| Formula | Space group | Case | Functional | Remark | Result |
|---|---|---|---|---|---|
| hexagonal Co (cobalt) | P63/mmc, hexagonal | under equibiaxial tensile strain in the (0001) plane, relaxed along the normal | PBEsol | - | mean in-plane true stress σ∥ (biaxial ε = 0.8%) 4.05 GPa; mean in-plane true stress σ∥ (biaxial ε = 2%) 9.46 GPa; mean in-plane true stress σ∥ (biaxial ε = 4%) 16.8 GPa; mean in-plane true stress σ∥ (biaxial ε = 6%) 22.2 GPa; mean in-plane true stress σ∥ (biaxial ε = 8%) 25.7 GPa; mean in-plane true stress σ∥ (biaxial ε = 10%) 27.5 GPa |
| C on Ga's site with added H near the interface of Si3N4 on the polar faces of GaN | - | at a depth of 5.7 Å in GaN, measured from interface 1 between its Ga face (0001) and Si3N4 | HSE06 | one site in one model; the passivant doesn't stay bonded at the defect; not checked against measurements | H passivation (binding) energy vs. interstitial H at 4.9 Å depth in GaN, EF − E_VBM = 0 in GaN, positive if bound 1.09 eV; binding energy (positive if bound) relative to interstitial H 4.9 Å into the GaN, Fermi level at mid-gap of GaN 1.09 eV |
| SnS-type single-layer SiGeSeTe (top sublayer Si + Se, bottom sublayer Ge + Te) | - | homogeneous ferroelectric switching, lattice constants fixed, s the path length over all atoms | r2SCAN+rVV10 | not checked against measurements | armchair component of the metal polar displacement at path length s = 0.19 Å 0.46 angstrom; armchair component of the metal polar displacement at path length s = 0.43 Å 0.29 angstrom; armchair component of the metal polar displacement at path length s = 0.61 Å 0.15 angstrom; armchair component of the metal polar displacement at path length s = 0.83 Å 0.05 angstrom; armchair component of the metal polar displacement at path length s = 1.04 Å -0.11 angstrom; armchair component of the metal polar displacement at path length s = 1.24 Å -0.26 angstrom |
| bilayer of BiTeI (Te-Bi-I from the bottom) on BiTeI (I-Bi-Te from the bottom) sliding from AcB CaB to AcB AbC stacking | - | atomic planes listed from the bottom, A/B/C for anions and a/b/c for cations | r2SCAN+rVV10 | not checked against measurements | activation energy per unit area for layer sliding 1.552 meV/Å^2; critical shear stress for interlayer sliding 316 MPa; single-layer 2D elastic constant C11 31.5 N/m; single-layer 2D elastic constant C12 8.8 N/m |
| CuCl(110) | - | reaction Cu* + NMe3(g) → Cu(NMe3)* at a top Cu atom (originally bonded to 3 Cl), 1.60 nm² cell | rev-vdW-DF2//r2SCAN+rVV10 | not checked against measurements; the whole slab distorted, so it may not be the real surface | ΔE_rxn for the ligand-uptake step -0.90 eV |
| amorphous ternary oxide containing gallium and zinc in a mole ratio of 1 to 1 | - | Zn atom (bonded to 4 O; 2.81 Å from the defect) at interstitial H (charge +1; as a hydroxyl; nearest metals Ga at 2.4 Å, Ga at 2.5 Å, Zn at 2.8 Å, Zn at 2.8 Å and Ga at 3.0 Å) | r2SCAN | not checked against measurements; a learned potential made the glass; without the cell's charged background, about 0.2 eV higher per unit of positive charge; with the core hole its sign may differ | initial-state ΔBE(Zn 1s) vs. the Zn mean in the defect-free film 0.12 eV; initial-state Zn 1s core-level shift (CLS) from the same atom's binding energy in the pristine structure 0.32 eV |
| CH2CH2I adsorbed on Mo(110) precovered with 1.8 CH2CHCHCH2 per nm² | - | 1.12 nm² cell | RPBE//rev-vdW-DF2 | the same calculation in rev-vdW-DF2 missed its lab check on clean surfaces; an adsorbed state may be short-lived; the layer has a lower arrangement that the search missed | formation energy relative to CH4(g), HI(g) and H2(g) 1.85 eV |
| SiO2 on a 4H-SiC(11-20) substrate | - | N on C's site with added H (charge 0; 2.1 Å into the 4H-SiC from the interface; nearest its centre are H at 1.0 Å, N at 1.0 Å and Si at 1.9 Å) in a stack | PBEsol on HSE06 geometries | atoms' shifts narrowly missed their lab check; one small model of the interface | change in Si 2p binding energy on introducing the defect (initial-state model, single atom, lower in value of 2 kinds of site 1.9 Å from the defect centre) 0.31 eV; defect-induced chemical shift of the silicon 2p binding energy (initial state, one atom, higher-valued of 2 environments at 1.9 Å from the defect centre) 0.37 eV; defect-induced C 1s core-level binding-energy shift without final-state effects, for an individual atom 2.1 Å from the defect centre -1.78 eV; defect-induced Si 2p core-level binding-energy shift without final-state effects, for an individual atom 2.4 Å from the defect centre 0.08 eV; average initial-state C 1s BE shift due to the defect for 2 atoms 2.6 Å from its center -0.04 eV; defect-induced Si 2p core-level binding-energy shift without final-state effects, for an individual atom 2.7 Å from the defect centre 0.32 eV |
| α-quartz GeO2 | P3121 | F migration by the interstitial mechanism, path: the lowest for long-range travel along one line, charge +1 | HSE06 | a rival form or path lies close; not checked against measurements | lowest principal value of the elastic dipole difference, saddle point minus orientation-averaged ground state (positive = expansive) -1.7 eV; intermediate principal value of the saddle-point elastic dipole tensor relative to the orientation-averaged ground state (positive = expansive) -0.9 eV; largest principal value of the saddle-point elastic dipole tensor relative to the orientationally averaged ground-state dipole tensor (positive for lattice expansion) 4.3 eV |
| diffusion of the interstitial O along the Σ5 (310)[001] symmetric tilt grain boundary in CsCl-type RhAl | - | - | PBEsol | not checked against measurements | energy of the defect at the boundary minus that of the same defect in bulk RhAl -2.74 eV |
| C | Fd-3m | Hf on C's site, charge +1, spin 1/2, about Cs symmetry, nucleus: C with 4 C at 1.51 to 1.60 Å and 1 Hf at 2.27 Å, 1.53 Å from the atom with the most spin, mean of 2 alike | HSE06 | - | principal ¹³C hyperfine coupling constant of smallest magnitude -4.58 MHz; middle principal component of the carbon-13 HFC tensor (ordered by magnitude) -9.38 MHz; principal ¹³C hyperfine coupling constant of largest magnitude -10.4 MHz; core-polarization correction to the ¹³C Fermi-contact hyperfine coupling 0.21 MHz |
| clean gold (111) surface | - | ordered monolayer of the phosphonic acid C18H39O3P (R-PO(OH)2 → RPO3* + H2, R = octadecyl) | optB88-vdW on rev-vdW-DF2 geometries | not checked against measurements; without the herringbone reconstruction; a small difference, which magnifies errors | reaction energy per additional molecule as coverage goes from 3.43 to 3.92 nm⁻² (negative if favourable) -1.1 eV; reaction energy per additional molecule as coverage goes from 3.92 to 4.58 nm⁻² (negative if favourable) -1.2 eV |